## a-Al₂O₃ (7.2 OH/nm²), reaction O-[C10H23Si]* + MoO2Cl2 → O-MoOCl2(O[C10H23Si])* at a full inhibitor layer of (dimethylamino)dimethyl(octyl)silane (bound by SiMe2(nOct)(NMe2) + H* → SiC10H23* + C2H7N; 2.7 per nm²), less one molecule per cell,, 1.11 nm² cell
r2SCAN+rVV10 results
remark: one patch of a glass that a learned potential made; the slab has a lower form
shorter active Si-O distance in the transition state: 1.86 Å
longer of the two reacting Si-O distances at the TS: 2.02 Å
dTS(Mo–O), reacting atoms: 2.07 Å